{"compound": "CoCu", "space_group": "Amm2", "method": "AM05", "electronic DOS in a window of about ±0.2 eV centered on the Fermi energy [states/eV per atom]": 0.981, "spin polarisation in the vicinity of the Fermi level [%]": -66.06, "largest atomic spin magnetic moment [Bohr magnetons]": 1.545}
{"compound": "HfCoV2Ge2", "space_group": "I4mm", "method": "HSE", "V/N [Å³ per atom]": 15.0}
{"compound": "Co₆CuRuAl₄", "space_group": "#107", "method": "PET-OMat-S (machine-learned potential)", "heat of formation [eV atom⁻¹]": -0.24}
{"compound": "Ta₂Mo", "space_group": "#123", "method": "HSE", "electronic DOS in a window of about ±0.4 eV centered on the Fermi energy [states/eV per atom]": 0.775}
{"compound": "iron dioxide", "space_group": "#102", "system": "ε_[100] = +0.8%, uniaxial", "method": "PBE0", "theoretical bandgap energy [eV]": 1.95}
{"compound": "RbRhS₂", "space_group": "#166", "method": "PET-MAD-S 1.6 (machine-learned potential)", "lowest ω_opt(Γ) (< 0 if imaginary) [1/cm]": 85.28, "κ_l,avg (300 K) [W m-1 K-1]": 8.968, "κ_ph(300 K) perpendicular to the c axis [W m-1 K-1]": 11.14, "c-axis component of the lattice thermal conductivity tensor at 300 K [W m-1 K-1]": 4.620, "direction-averaged lattice contribution to the thermal conductivity at 300 K with every element isotopically pure [W m-1 K-1]": 9.131}
{"compound": "Hf₂TiMnAl₃", "space_group": "#183", "method": "LDA", "remark": "doubtful", "V/N [Å³ per atom]": 15.8}
{"compound": "scandium sesquiselenide", "space_group": "#148", "method": "GGA-PBEsol", "electron band mass [mₑ]": 0.95}
{"compound": "Hf₂Zr₂O", "space_group": "#123", "method": "r²SCAN", "lowest ω_opt(Γ) (< 0 if imaginary) [1/cm]": 110.6}
{"compound": "NbCu₂", "space_group": "#139", "method": "HSE", "Debye temperature from elastic wave velocities [K]": 331.1}
{"compound": "Si3Ge2Sn", "space_group": "I-4m2", "system": "-1.2% uniaxial strain along [001]", "method": "vdW-DF3-opt2", "total energy per atom referenced to zero strain [meV atom⁻¹]": 0.957, "uniaxial tensile stress (negative in compression) [GPa]": -1.060}
{"compound": "InGa₄P₂Sb₃", "space_group": "#160", "system": "under 4 GPa", "method": "GGA-PBEsol", "electronic DOS in a window of about ±0.2 eV centered on the Fermi energy [states/eV per atom]": 0.029}
{"compound": "La₂Ti₄Pd₃Rh", "space_group": "#38", "method": "optB88-vdW", "remark": "doubtful: it includes the strain energy of another functional's geometry", "alloy formation enthalpy from the I4/mmm parent compounds LaTi₂Rh₂ and LaTi₂Pd₂ [meV atom⁻¹]": -11.80}
{"compound": "CaMgAgY", "space_group": "F-43m", "system": "+2.4% uniaxial strain along [110]", "method": "HSE", "V/N [Å³ per atom]": 27.1}
{"compound": "Hg₅SSe₃Te", "space_group": "#44", "method": "PET-OMat-S (machine-learned potential)", "G_VRH [GPa]": 14.15, "VRH-averaged elastic modulus E [GPa]": 37.97, "Poisson's ratio (Hill)": 0.342, "polycrystalline longitudinal sound velocity [km s⁻¹]": 2.811, "transverse elastic wave velocity in the polycrystal [km s⁻¹]": 1.378, "Debye temperature from elastic wave velocities [K]": 146.4}
{"compound": "Y2ZnIn", "space_group": "P4/mmm", "system": "+1.2% uniaxial strain along [001]", "method": "r²SCAN", "electronic DOS in a window of about ±0.2 eV centered on the Fermi energy [states/eV per atom]": 0.642, "Fermi-surface average of v_F [10⁵ m/s]": 3.741, "total energy per atom referenced to zero strain [meV atom⁻¹]": 0.620, "uniaxial tensile stress (negative in compression) [GPa]": 0.596}